Simulation summary

Ba3RhC3N3 in P6_3/m, B atom occupying a C lattice site, 1 in 12
functional: DFT (PBEsol)
remark: doubtful
substitution energy: -0.26 eV

SrHg2In2 in I4/mmm, Cd atom occupying an In lattice site, 1 in 10
functional: SOGGA11
remark: doubtful: it includes the strain energy of another functional's geometry
substitution energy: 0.07 eV

Fr2CdTe2 in Ibam, Cu atom occupying a Cd lattice site, 1 in 6
functional: r²SCAN+D3(BJ)
remark: doubtful: it includes the strain energy of another functional's geometry
substitution energy: 1.83 eV

Mn5O8 in R-3m, Cl atom occupying an O lattice site (3-fold site), 1 in 16
functional: DFT (PBEsol)
substitution energy: 1.98 eV

Ta2CrCo3 in R-3m, Fe atom occupying a Co lattice site, 1 in 12
functional: SevenNet-l3i5 (machine-learned potential)
substitution energy: 0.15 eV

BaZn3P3 in Pm-3n, Mg atom occupying a Zn lattice site, 1 in 12
functional: r2SCAN meta-GGA
substitution energy: -0.32 eV

2H-TaS2, Hf atom occupying a Ta lattice site, 1 in 8
functional: SevenNet-l3i5 (machine-learned potential)
remark: doubtful: it includes the strain energy of another functional's geometry
substitution energy: -0.81 eV

Zr2TaRh in P4/mmm, Hf substituting for Ta, 1 in 8
functional: rev-vdW-DF2
remark: doubtful: it includes the strain energy of another functional's geometry
substitution energy: -0.22 eV

TiAl5 in C2/m, Ge atom occupying an Al lattice site (site 1 of 3), 1 in 30
functional: HSE06 hybrid DFT
substitution energy: 0.16 eV

Ti3Ni in Pm-3n, Co atom occupying a Ni lattice site, 1 in 8
functional: DFT-LDA
remark: doubtful: it includes the strain energy of another functional's geometry
substitution energy: 0.18 eV

MgBi2O6 in P42/mnm, S substituting for O (site 1 of 2), 1 in 24
functional: r2SCAN meta-GGA
substitution energy: 3.00 eV

CaMnFeSi2 in I-4m2, Al atom occupying a Fe lattice site, 1 in 5
functional: MACE-MPA-0 (machine-learned potential)
substitution energy: 0.11 eV

TiPd2Sb in P4/mmm, Ge substituting for Sb, 1 in 8
functional: HSE06 hybrid DFT
substitution energy: 0.26 eV

Cu4MnTe4 in I-42m, Re atom occupying a Mn lattice site, 1 in 4
functional: r²SCAN+rVV10
remark: doubtful: it includes the strain energy of another functional's geometry
substitution energy: 2.37 eV

ordered Ge0.25Si0.75 in Pm, Bi atom occupying a Ge lattice site (next to 3 Ge and 1 Si), 1 in 8
functional: MS2
remark: doubtful: it includes the strain energy of another functional's geometry
substitution energy: 1.70 eV

EuCoGe3 in I4mm, Pb atom occupying a Ge lattice site (6-fold site), 1 in 15
functional: DFT (PBEsol)
substitution energy: 1.23 eV

LiNbO3-type ZnGeO3, Ga atom occupying a Zn lattice site, 1 in 8
functional: MACE-MPA-0 (machine-learned potential)
substitution energy: -0.91 eV

Pb5S2Se2Te in Cm, Sb atom occupying a Pb lattice site (next to 3 S and 3 Se), 1 in 15
functional: optPBE-vdW
remark: doubtful: it includes the strain energy of another functional's geometry
substitution energy: 1.49 eV

MgAl2O4 spinel in Fd-3m, Pb substituting for Mg, 1 in 8
functional: r²SCAN+D3(BJ)
remark: doubtful: it includes the strain energy of another functional's geometry
substitution energy: 6.75 eV

ordered ReS1.5Te0.5 in P-1, I atom occupying a S lattice site (site 2 of 3), 1 in 18
functional: MACE-MPA-0+D3(BJ) (machine-learned potential)
substitution energy: 1.61 eV

cubic antiperovskite La3AlN, Ge atom occupying an Al lattice site, 1 in 8
functional: r2SCAN meta-GGA
substitution energy: -0.85 eV

Cd5Se3Te2 in Cm, As substituting for Te (site 1 of 2), 1 in 6
functional: r²SCAN+D4
substitution energy: 1.49 eV

Ga6P5As in P31m, Sn atom occupying a P lattice site (site 2 of 2), 1 in 15
functional: SevenNet-0 (machine-learned potential)
substitution energy: 1.27 eV

SrIrZn2 in P6_3/mmc, Li atom occupying a Zn lattice site, 1 in 16
functional: r²SCAN+SOC
remark: doubtful: it includes the strain energy of another functional's geometry
substitution energy: 0.47 eV